DFT results

[r2SCAN meta-GGA] Ir₃Al [No. 140]: lattice constant a = 5.245 Å, lattice constant c = 8.190 Å, density = 17.79 g/cm³, mean distance to the nearest neighbour = 2.536 Å, shortest distance from Ir to its first shell of neighbours = 2.507 Å, longest distance from Ir to its first shell of neighbours = 3.052 Å
[DFT (PBEsol)] ordered MnAl₁.₅Ga₁.₅ [No. 21], (001) plane strained biaxially by +2.4%: lattice constant a = 5.400 Å, lattice constant b = 8.102 Å, lattice constant c = 5.202 Å, density = 5.837 g/cm³, mean distance to the nearest neighbour = 2.594 Å, shortest distance from Mn to its first shell of neighbours = 2.586 Å
[HSE06 hybrid DFT] CaFeOSe [P21]: lattice constant a = 3.898 Å, lattice constant b = 5.947 Å, lattice constant c = 6.932 Å, density = 4.112 g/cm³, mean distance to the nearest neighbour = 2.185 Å, β of the conventional cell = 106.3 °
[r2SCAN+rVV10] SiBi4Te7 [P-3m1], at 8 GPa: lattice constant a = 4.157 Å, lattice constant c = 22.91 Å, density = 8.510 g/cm³, mean distance to the nearest neighbour = 2.959 Å, shortest distance from Si to its first shell of neighbours = 2.823 Å, longest distance from Si to its first shell of neighbours = 2.823 Å
[r2SCAN meta-GGA] Hf₅Bi₄ [No. 87], (001) plane strained biaxially by +0.8%: lattice constant a = 11.15 Å, lattice constant c = 3.826 Å, density = 12.06 g/cm³, mean distance to the nearest neighbour = 3.005 Å, shortest distance from Hf to its first shell of neighbours = 2.988 Å, longest distance from Hf to its first shell of neighbours = 3.826 Å
[r2SCAN+rVV10] SrBr₂ (strontium bromide) [No. 166]: lattice constant a = 4.589 Å, lattice constant c = 35.82 Å, density = 3.774 g/cm³, mean distance to the nearest neighbour = 3.058 Å; vs measured: SrBr2 (P4/n): density 4216 kg/m³ (297 K)
[DFT (PBEsol)] MnPd5Si [P4/mmm]: lattice constant a = 3.892 Å, lattice constant c = 6.749 Å, density = 9.993 g/cm³, mean distance to the nearest neighbour = 2.510 Å, shortest distance from Si to its first shell of neighbours = 2.413 Å, longest distance from Si to its first shell of neighbours = 2.413 Å
[rVV10] C₁₁H₁₇NO₃ [No. 1], +0.75% [001] uniaxial strain: lattice constant a = 5.718 Å, lattice constant b = 6.406 Å, lattice constant c = 8.397 Å, density = 1.320 g/cm³, mean distance to the nearest neighbour = 1.164 Å, shortest distance from H to its first shell of neighbours = 1.080 Å